First-principles data

compound & space group & system & theory & remark & result \\
\hline
ordered Ba$_{0.5}$Sr$_{0.125}$Ca$_{0.375}$ & P4/mmm & V$_{Ba}^{0}$ center, simulation box of 32 atoms & PBEsol & - & DOS near E$_F$ (about ±0.4 eV) 1.563 states/eV per atom \\
CsKO (cesium potassium oxide) & C2/m & - & PBEsol & - & effective mass of electrons 0.38 m_e \\
MgZn6S7 & R3m & neutral Zn vacancy (site 3 of 6), 42-atom cell & PBE0-1/3 & doubtful: the moment doesn't fit the electron count, so bands are partly filled on this k-mesh & calculated largest energy gap near the Fermi level 3.200 eV; calculated energy of the lowest unoccupied state relative to the highest occupied state 0.000 eV; total magnetic moment per cell 1 μ_B; largest atomic spin magnetic moment 0.473 μ_B \\
intermetallic Pd$_8$Au$_3$ & - & (100)-oriented slab, approx. thickness: 8 Å, orientation: {510} (parent cubic basis), substitution: Ni for outermost Pd & HSE06 & - & DOS near E$_F$ (about ±0.2 eV) 0.383 states/eV per atom; spin polarization near the Fermi level -41.59 %; largest atomic spin magnetic moment 1.540 μ_B \\
AgHg$_2$InS$_4$ (silver mercury indium sulfide) & I$\bar{4}$2m & - & r2SCAN & - & lattice parameter along the a axis 5.913 Å; c-axis length 11.61 Å; ρ 6.155 g/cm3; mean NN distance 2.514 Å; avg. distance from S to its 4 NNs 2.545 Å \\
lead monoxide & P6$_3$mc & nanosheet, 2 ML & r2SCAN+rVV10 & - & effective mass of electrons 0.59 m_e \\
AgHg$_2$GaSe$_4$ (silver mercury gallium selenide) & I$\bar{4}$2m & - & PET-OMat-S (machine-learned potential) & - & average volume per atom 28.2 Å³/atom \\
MoNi2 & Cmcm & - & r2SCAN & - & DOS near E$_F$ (about ±0.2 eV) 0.533 states/eV per atom \\
manganese distannide & I4/mcm & Nb$_{Mn}$ center, 1/8 substitution & PBEsol & - & DOS near E$_F$ (about ±0.4 eV) 0.610 states/eV per atom; spin polarization near the Fermi level -20.45 %; total magnetic moment per cell 14.2 μ_B; largest atomic spin magnetic moment 2.645 μ_B \\
GaSiTe4 & I-4 & I substituting for Te, 1 in 20 & HSE06 & doubtful: it includes the strain energy of another functional's geometry & ΔE$_{sub}$ -0.72 eV \\
YPd$_4$P$_2$ (yttrium palladium phosphide) & C2/m & - & r2SCAN-L & - & DOS near E$_F$ (about ±0.4 eV) 0.389 states/eV per atom \\
Mg$_2$AgInS$_4$ (magnesium silver indium sulfide) & Cm & - & PET-OMat-S (machine-learned potential) & - & ΔE$_f$ -0.91 eV/atom \\
intermetallic NaBaHgBi(110) slab & F$\bar{4}$3m & film 8.5 angstroms in thickness & r2SCAN & - & ionization potential 3.51 eV \\
Zr$_2$Nb$_2$C$_3$ (zirconium niobium carbide) & C2/m & - & r2SCAN & - & calculated band gap E$_g$ 0.00 eV \\
YRhBi2 & P4/nmm & (100) surface, 4.5 Å film & PBEsol+DMFT & - & largest screened d-shell local moment in the paramagnetic phase 0.025 μ_B; maximum instantaneous local moment of a d shell 1.177 μ_B; quasiparticle mass enhancement 1.040 \\
La$_3$Ni$_2$Ge$_2$ (lanthanum nickel germanide) & Immm & - & PET-OMat-S (machine-learned potential) & - & average volume per atom 23.8 Å³/atom \\
intermetallic MgCu$_2$Zn$_{10}$ & P$\bar{1}$ & V$_{Zn}^{0}$ center (14-fold site), 26-site supercell, all Δμ = 0 relative to the elemental phases & PBEsol & - & formation enthalpy 0.57 eV \\
Sc2Ni3Cu3 & R32 & - & PBEsol+DMFT & - & largest screened d-shell local moment in the paramagnetic phase 0.052 μ_B; maximum instantaneous local moment of a d shell 0.977 μ_B; quasiparticle mass enhancement 1.163 \\
Nb2WS5Se & Cm & - & HSE06+D3(BJ) & - & DOS near E$_F$ (about ±0.4 eV) 0.469 states/eV per atom \\
BaGaAlSe4 & P4/nbm & - & r2SCAN+D3(BJ) & doubtful: it includes the strain energy of another functional's geometry & ΔE$_f$ -1.39 eV/atom \\
intermetallic MgCoGa$_2$ & - & (010)-oriented slab, approximately 7 Å thick, indexed in the ordered unit cell, with Al on the outermost Ga sites & PBEsol & - & mean NN distance 2.418 Å; thickness d from the bottommost to the topmost atom 6.754 Å; nearest-neighbour separation between a substitutional atom and the host film 2.295 Å \\
Ca$_2$SnS$_3$O & Pmc2$_1$ & - & HSE06 & - & calculated band gap E$_g$ 1.45 eV \\
intermetallic CaNi$_3$Al$_2$ & P6/mmm & Sr$_{Ca}$ center, 1/6 substitution & r2SCAN & - & DOS near E$_F$ (about ±0.4 eV) 0.421 states/eV per atom \\
KYO$_2$ (potassium yttrium oxide) & P6$_3$/mmc & (11$\bar{2}$0) slab, film 6.9 angstroms in thickness & LDA & - & ionization potential 3.48 eV \\